Computed values

Crystal & Symmetry & Case & Method & Remark & Result \\
\hline
gas-phase dissociation Ge(iPr)Cl3⁻ → GeCl3⁻ + iPr & - & - & ωB97M-V//ωB97X-D3(BJ) & not checked against measurements & dissociation energy at 0 K 0.52 eV \\
formation of cyclo[C(CHCH₃)CHCHCHCH]* and OH* from adsorbed ethylcyclopentadienyl and O* on Ir(211) & - & - & RPBE//rev-vdW-DF2 & - & ETS − EIS, with the reactants adsorbed separately as the initial state 1.81 eV \\
diamond(100) slab with H surface coverage of 19.8 atoms per square nanometre, built from the bare (2×1) surface with symmetric dimers & - & removal of one surface atom as CH2(g), 1.01 nm² cell & RPBE//r2SCAN+rVV10 & not checked against measurements; a rebuilt layer, which a real surface needn't reach; an upper bound; r2SCAN+rVV10's magnetism here may be an artefact & energy of removal at the most favourable site found, using surface ligands where any are needed 5.06 eV \\
MoF₆ + C₆H₅OH → Mo(OC₆H₅)F₅ + HF transition state (gas phase) & - & singlet path; second reactant: a molecular model of a phenolic hydroxyl; surface modeled: an oxidised carbon mask, or a resist & ωB97X-D3(BJ) & - & distance between the H and F atoms of the bond being made 1.08 Å; BO_Mayer(H–F) of the forming bond 0.60 \\
substitutional Ir at the Ni site 1.7 Å below the Ni/Si-terminated NiSi(111) surface & - & axes b < a < c & rev-vdW-DF2 & - & height of the iridium atom over the uppermost atoms of the pristine surface -1.52 Å; Ir displacement from the ideal lattice site 0.18 Å; Ir–Si NN distance 2.34 Å; Ir–Ni NN distance 2.71 Å; Ir Bader charge -1.56 e; maximum relaxation distance of any host atom 0.31 Å \\
Ta₂Si & I4/mcm, No. 140 & 0.2 at.% excess Si & r2SCAN + dilute-defect thermodynamics & this method missed its lab check on diffusion in compounds; a lower path may exist & Q_eff for basal-plane diffusion via Si vacancies at 300 °C, E_f + Em 11.51 eV; effective activation energy for diffusion in the basal plane via the Si antisite-vacancy pair at 300 °C (formation + migration) 4.85 eV; effective activation energy for diffusion in the basal plane via the Ta antisite-vacancy pair at 300 °C (formation + migration) 16.36 eV; effective activation energy of diffusion perpendicular to the c axis at 300 °C, Si interstitial mechanism, formation and migration included 5.81 eV \\
amorphous InGaZnO4 & - & O atom (bonded to 1 In, 2 Ga and 1 Zn; 2.88 Å from the defect) at an O vacancy holding one H (charge +1; as H on metal; the missing O was bonded to 1 In, 1 Ga and 2 Zn; nearest metals Zn at 2.1 Å, Ga at 2.1 Å, In at 2.1 Å, Zn at 2.3 Å and Zn at 3.3 Å) & HSE06 on r2SCAN geometries & such values missed their lab check; a learned potential made the glass & ¹⁷O QCC (C_Q) 2.83 MHz \\
unmodified tantalum (110) & - & ordered monolayer of the carboxylic acid C9H18O2 (R-COOH → RCOO* + ½ H2, R = octyl), 4.35 molecules per nm², 1 per cell & optB88-vdW on rev-vdW-DF2 geometries & this kind of calculation missed its lab check; such changes were mostly too negative; noisy by about 0.05 eV; a carboxylate has bent over, and binds through its carbon too & coating-induced work function change -1.52 eV \\